{"compound": "LaRu₃Ta₂", "space_group": "P4/mmm", "system": "neutral Ru-on-Ta antisite, 24-atom cell", "method": "r2SCAN meta-GGA", "mean outward relaxation of the nearest neighbours around the defect [Å]": 0.014, "maximum displacement of a host atom from its unrelaxed position [Å]": 0.309}
{"compound": "Ba₂CaS₃", "space_group": "Immm", "method": "TASK", "hole effective mass (harmonic mean over directions) [m_e]": 0.715}
{"compound": "KMgAuSe2", "space_group": "P2/c", "system": "neutral O interstitial, 30-atom cell", "method": "vdW-DF-cx", "theoretical widest gap in the density of states around E_F [eV]": 1.985, "theoretical gap between the highest occupied and lowest unoccupied levels [eV]": 1.985}
{"compound": "CoCuScSn", "space_group": "F4̄3m", "system": "Fe-on-Cu substitution, 1 in 8", "method": "r2SCAN meta-GGA", "energy of substitution [eV]": 0.37}
{"compound": "AlNi₄", "system": "(001) film, about 7 Å thick, with Mo for the outermost Al", "method": "r2SCAN meta-GGA", "near-Fermi-level density of states (DOS, window half-width ≈ 0.2 eV) [states/eV per atom]": 1.010}
{"compound": "CrZrCN", "space_group": "R3m", "method": "r2SCAN meta-GGA", "remark": "not the ground state", "lattice parameter a [Å]": 3.190, "cell length c [Å]": 14.85}
{"compound": "MgYHgIn", "space_group": "Imm2", "method": "PET-MAD-S 1.6 (machine-learned potential)", "atomic volume [Å³ per atom]": 23.6}
{"compound": "Ba₂S", "space_group": "P4/nmm", "system": "neutral interstitial N atom, 24-atom cell", "method": "BLYP", "near-Fermi-level density of states (DOS, window half-width ≈ 0.4 eV) [states/eV per atom]": 0.765}